Computed values

r2SCAN+rVV10 gives C16H12Cu2HgI4N2S [C2/c, No. 15] a mean Bader charge (I) of -0.38 e. r2SCAN gives CuMg4Rh [I422, No. 97] a mean Bader charge (Mg) of 1.39 e, a mean Bader charge (Rh) of -3.67 e and a mean Bader charge (Cu) of -1.88 e. r2SCAN+rVV10 gives BaGaSb [P3m1, No. 156] a mean Bader charge (Ba) of 1.23 e, a mean Bader charge (Ga) of -0.22 e and a mean Bader charge (Sb) of -1.01 e. r2SCAN+rVV10 predicts that C3H3F3NNaO3S [Pnma, No. 62] has a mean Bader charge (F) of -0.67 e.